Calculated properties

CoPt6Zn (P4/mmm) / DFT-r2SCAN / formation energy -0.26 eV per atom
TaNbO2N2 (C2/m) / DFT-r2SCAN / formation energy -2.04 eV per atom
Sr2LaZn9 (R-3m) / DFT-r2SCAN / formation energy -0.24 eV per atom
Ti5Fe3 (P4/mmm) / DFT-r2SCAN / formation energy -0.12 eV per atom
PdCuP (F-43m) / DFT-r2SCAN / formation energy -0.23 eV per atom
CaPb2IrO6 (P2_1/c) / DFT-r2SCAN / formation energy -1.52 eV per atom
Rb3AuSn4 (Pmmn) / DFT-r2SCAN / formation energy -0.39 eV per atom
NbFeSi (P2_1/m) / DFT-r2SCAN / formation energy -0.55 eV per atom
C15H18ClNO (P2_1) / r²SCAN+rVV10 / formation energy -0.13 eV per atom
ThTeO5 (C2/c) / DFT-r2SCAN / formation energy -2.37 eV per atom
CsNpO4 (P4/mmm) / DFT-r2SCAN / formation energy -2.61 eV per atom
InGa2I3 (I4/mmm) / r²SCAN+rVV10 / formation energy -0.33 eV per atom